Computed values

With HSE06 on r2SCAN+rVV10 geometries, we obtain for a vacuum-separated HfO2 (010) slab containing 2 cation planes and constructed from the non-centrosymmetric orthorhombic structure (space group Pca2_1) (polar along c, each face carrying 2 H2O per 26 Å² surface cell) (remark: the same calculation in r2SCAN+rVV10 missed its lab check) a γ_surf (mean of both faces, relative to the crystal and free H2O at 0 K) of -0.06 J/m^2.